formula, space group, method, remark, B/G ratio, longitudinal sound velocity [km/s], transverse speed of sound [km/s], mean sound velocity vm [km/s], θ_Debye [K], lower limit of lattice thermal conductivity [W m⁻¹ K⁻¹]
CuSc2B4O10, P21/c, r²SCAN, -, 1.63, 9.40, 5.46, 6.06, 888, 2.7
Au₂Ba₂Mg₃, C2/m, r²SCAN, "metallic, and in good metals electrons carry most of the heat", 2.22, 2.97, 1.58, 1.76, 171, 0.36
BaGaNO, Pca2₁, r²SCAN, -, 2.14, 5.02, 2.69, 3.01, 354, 0.91
SrVSi2O7, Cmcm, r2SCAN+U, -, 1.89, 6.82, 3.80, 4.23, 544, 1.5
Mn2CrSe3S, Cm, r²SCAN, "metallic, and in good metals electrons carry most of the heat", 2.00, 4.32, 2.37, 2.64, 291, 0.69
TiFe2Pt9, P4/mmm, r²SCAN, "metallic, and in good metals electrons carry most of the heat", 2.45, 4.66, 2.39, 2.68, 325, 0.87
Mn₂O₁₁P₃, P-1, r2SCAN+U, -, 1.71, 6.68, 3.83, 4.26, 554, 1.5
S₃V₂, P2₁/m, r²SCAN, -, 1.50, 6.06, 3.60, 3.99, 459, 1.1
Al₂Ba₂CaSb₄, C2/m, r2SCAN+rVV10, -, 1.67, 3.71, 2.14, 2.38, 223, 0.44
CCr₅Ge₃, P6₃/mcm, r²SCAN, "metallic, and in good metals electrons carry most of the heat", 0.97, 4.90, 3.23, 3.54, 447, 1.1
Br₃NbTe, P2/c, r2SCAN+rVV10, -, 2.38, 2.34, 1.22, 1.36, 131, 0.28
Ag₂BaO₂, I4₁/amd, r²SCAN, -, 3.14, 3.71, 1.75, 1.97, 222, 0.57
GeIr₂Se₅, P2/m, r2SCAN+rVV10, -, 1.58, 3.47, 2.03, 2.25, 242, 0.54
Sr3Fe2SnO9, P-3m1, r2SCAN+U, "metallic, and in good metals electrons carry most of the heat", 1.67, 7.02, 4.05, 4.49, 583, 1.6
Zr2Te, C2/m, r2SCAN+rVV10, "metallic, and in good metals electrons carry most of the heat", 1.86, 4.30, 2.41, 2.68, 274, 0.60
AsPSb₂Ti₄, P-3m1, r²SCAN, "metallic, and in good metals electrons carry most of the heat", 1.64, 5.91, 3.43, 3.81, 428, 1.0